Simulation summary

1. SO2Br → SO2 + Br (gas phase): CCSD(T)//ωB97X-D3(BJ) (remark: not checked against measurements) bond dissociation energy at 0 K -0.10 eV
2. CO2 → CO + O (gas phase): r2SCAN-D4//ωB97X-D3(BJ) (remark: not checked against measurements) bond dissociation energy at 0 K 5.85 eV